Simulation summary

According to r²SCAN, As substituting for S (site 2 of 3) in Cd8S7Se (Cmmm) (1 in 14) (remark: doubtful: the moment doesn't fit the electron count, so bands are partly filled on this k-mesh) has a calculated electronic gap between occupied and empty levels of 0.000 eV.

At the GGA-PBE level, silicon on the phosphorus site (site 2 of 2) in ordered Ta<sub>0.5</sub>Nb<sub>0.5</sub>P (Pc) (6.25% Si-doped) shows a calculated electronic gap between occupied and empty levels of 0.000 eV.

At the GFN1-xTB (tight binding) level, the neutral germanium vacancy (site 4 of 5) in ordered Ge<sub>0.3125</sub>Si<sub>0.6875</sub> (Pm) (supercell of 32 atoms) shows a calculated electronic gap between occupied and empty levels of 0.000 eV.

At the LDA level, neutral antisite tin on the sulfur sublattice in 2H-tin disulfide (biaxially strained by +1% in the (0001) plane, cell of 27 atoms) shows a calculated electronic gap between occupied and empty levels of 0.000 eV.

At the r²SCAN level, the neutral silicon vacancy (site 3 of 6) in ordered Si<sub>0.5</sub>Ge<sub>0.5</sub> (P1) (supercell of 24 atoms) (remark: doubtful: the cell, or its vacuum, may be too small for this result) shows a calculated electronic gap between occupied and empty levels of 0.165 eV.

At the revTPSS level, Bi<sub>3</sub>SbSTe<sub>5</sub> (P1) shows a calculated electronic gap between occupied and empty levels of 0.172 eV.

At the GFN1-xTB (tight binding) level, arsenic on the silicon site (site 1 of 4) in ordered Ge<sub>0.2</sub>Si<sub>0.8</sub> (R-3m) (12.5% As-doped) (remark: doubtful: this method may have relaxed the cell to another structure than the given one) shows a calculated electronic gap between occupied and empty levels of 0.000 eV.

At the GGA-PBEsol level, Pb3S2Se (I4/mmm) shows a calculated electronic gap between occupied and empty levels of 0.153 eV.

According to WC, silicon on the thallium site in TlBS<sub>3</sub> (P2<sub>1</sub>/c) (25% Si-doped) has a calculated electronic gap between occupied and empty levels of 0.228 eV.

According to r²SCAN, Hg<sub>2</sub>ZnS<sub>2</sub>Se (P3m1) has a calculated electronic gap between occupied and empty levels of 0.000 eV.

At the GGA-PBEsol level, a neutral As-on-Bi antisite in InGaAsBi (R3m) (28-atom cell) shows a calculated electronic gap between occupied and empty levels of 0.000 eV.

According to LDA, phosphorus on the selenium site (next to 3 Sc) in Pb<sub>2</sub>Sc<sub>2</sub>Se<sub>5</sub> (P-3m1) (1-in-20 replacement) (remark: doubtful: the moment doesn't fit the electron count, so bands are partly filled on this k-mesh) has a calculated electronic gap between occupied and empty levels of 0.000 eV.